Calculated properties

According to PBE0-D3(BJ)//ωB97X-D3(BJ), the dissociation of gaseous C2H3 into CH2 and CH (parent molecule: vinyl radical) (remark: not checked against measurements) has a bond dissociation energy at 0 K of 7.17 eV.